DFT results

* β-Si3N4(0001) with 6.0 NH2 and 6.0 NH per nm², band of the symmetric C-H stretch of CH3 bonded to C (3 modes per cell) at the reacting site after the step N-H* + Hf(NEtMe)4 → N-Hf(NEtMe)3* + HNEtMe, 1.5 nm² cell: GGA-PBEsol (remark: not checked against measurements; the product may have lower forms; rough, from few k-points) in-plane IR intensity per cell (x + y) 97 km/mol
* α-cristobalite SiO2(101) with 4.9 single silanols per nm², band of the Zr-O stretch of O bonded to Hf and Zr (mixed with the skeletal bend at Hf bonded to five O; skeletal bend at Zr bonded to three Cl and two O; one mode per cell) at the reacting site after the step Hf-O-H* + ZrCl4 → Hf-O-ZrCl3* + HCl (earlier: HfCl4 binds at O-H and loses Cl as HCl, then H2O replaces the grafted group's Cl with OH, releasing HCl (three times)), 1.6 nm² cell: r2SCAN+rVV10 (remark: not checked against measurements; the product may have lower forms; less sure, as it couples to atoms that were held) per-cell infrared absorption intensity for light polarized normal to the surface 21 km/mol
* (001) face of silicon (2×1 structure, rest of the surface covered with H), band of the Si-Cl stretch of Cl bonded to Si (mixed with the motion of the slab's own bonds; one mode per cell) at the reacting site before the step Cl* + H* → HCl(g) (with one atom from each of two neighbouring top atoms that aren't dimerised (SiH-Cl and SiH-H); each site atom also has an outer H), cell area 2.4 nm²: GGA-PBEsol (remark: not checked against measurements; rough, from few k-points) in-plane IR intensity per cell (x + y) 8.0 km/mol
* α-Al2O3(0001) (hydroxylated, bridging OH: 15.3 nm⁻²), band of the bend of OH bonded to two Al (the higher in wavenumber of 2 such; one mode per cell) at the reacting site before the step O-H* + SiH2Cl2 → O-SiH2Cl* + HCl, cell area 1.4 nm²: GGA-PBEsol (remark: not checked against measurements) per-cell infrared absorption intensity for light polarized normal to the surface 1.2 km/mol
* Ge(100)-(2×1):H with one H bonded to each Ge of every dimer, band of the C-H stretch of CH2 bonded to C and N (the higher in wavenumber of 2 such; one mode per cell) at the reacting site after the step Ge-H* + Hf(NEtMe)4 → Ge-Hf(NEtMe)3* + HNEtMe, cell area 1.3 nm²: GGA-PBEsol (remark: not checked against measurements; the product may have lower forms) per-cell infrared absorption intensity for light polarized normal to the surface 0.0 km/mol